Computed values

Q: What does r2SCAN+rVV10 give for ScIrS3 (Pnma)?
A: The calculated band-gap energy is 0.9 eV.

Task: estimate the GGA-PBE result for AlCe2Si3 (Imm2).
Answer: E_form -0.6 eV atom⁻¹

Task: estimate the vdW-DF-cx result for MgO2H2 (Fdd2) (substrate: MgO(001)).
Answer: in-plane strain for the best simple epitaxial match to (001)-oriented MgO 1.4 % and smallest commensurate supercell area on MgO(001) with strain ≤ 2% 18 Å²

Task: estimate the GGA-PBE result for VOF (P-6m2).
Answer: cell volume per atom 12 A^3/atom

Task: estimate the GGA-PBE result for FeKO2 (I-42d).
Answer: calculated band-gap energy 1.6 eV

Task: estimate the r²SCAN result for NdMnRh3B (P6/mmm) (remark: 4f moments left out).
Answer: net magnetic moment μ 0.0 Bohr magnetons per atom

Task: estimate the GGA-PBE result for MgBaF4 (Cmc21).
Answer: net magnetic moment μ 0.0 Bohr magnetons per atom

Task: estimate the GGA-PBEsol result for Au3Cs4F13 (C2).
Answer: net magnetic moment μ 0.0 Bohr magnetons per atom

Q: What does r²SCAN give for K2B11C (P4mm)?
A: The crystal density is 2.40 g/cm³, the decomposition energy (negative if stable) is -1 meV per atom, the cohesive energy Ec is 5.67 eV atom⁻¹ and the electronic DOS g(EF) is 0.13 per eV per atom.

Q: What does DD-r2SCANH with spin-orbit coupling give for Li3BAs2Se8 (P-4)?
A: The calculated band-gap energy is 1.9 eV.

Task: estimate the r2SCAN+U result for Cs2FeO5P (Ama2).
Answer: crystal density 4.03 g/cm³

Q: What does GGA-PBE give for TiBaS3 (Cmc21)?
A: The E_form is -1.7 eV atom⁻¹.

Q: What does GGA-PBE give for B2 RhLu?
A: The calculated band-gap energy is 0.0 eV.

Task: estimate the GW (G0W0@r2SCAN) result for VNa3O4 (Pmn21) (start: r²SCAN).
Answer: calculated band-gap energy 7.0 eV

Q: What does r2SCAN+rVV10 give for Ba4NBr4F (I222)?
A: The calculated band-gap energy is 1.8 eV.

In experiments on CdTe (F-43m), the band gap is 1.5 eV (sphalerite, at Γ).
Task: estimate the r²SCAN result for CdTe.
Answer: calculated minimum direct band gap 1.16 eV

Task: estimate the r²SCAN result for SiNH (P213).
Answer: E_form -0.6 eV atom⁻¹

Q: What does r²SCAN give for AgCuLa2Sb4 (P-4m2)?
A: The bulk modulus is 67 GPa.

Task: estimate the r²SCAN result for KTiCl3 (Pnma).
Answer: cell volume per atom 26 A^3/atom

Q: What does r2SCAN+rVV10 give for Cs2GeF6 (Fm-3m)?
A: The net magnetic moment μ is 0.0 Bohr magnetons per atom.

Q: What does r²SCAN give for GdPt2Si2 (P4/nmm)?
A: The electronic DOS g(EF) is 0.43 per eV per atom.

Task: estimate the HSE result for RbSbO3 (Cmmm).
Answer: calculated minimum direct band gap 2.36 eV

Q: What does r²SCAN give for AuZnF5 (P-1)?
A: The net magnetic moment μ is 0.0 Bohr magnetons per atom.

Task: estimate the r²SCAN result for CsMoO2N (Pbcm).
Answer: cell volume per atom 21 A^3/atom